Calculated properties

1. the gas-phase reaction Ni(CH2CHCH2)2 → Ni + CH2CHCH2CH2CHCH2: ωB97M(2)//PBE0-D3(BJ) (remark: the same calculation in ωB97M-V missed its lab check on main-group barriers; the saddle lies below the separated products; the products need a change of spin) one-step enthalpy of activation, 298 K 106.1 kJ mol⁻¹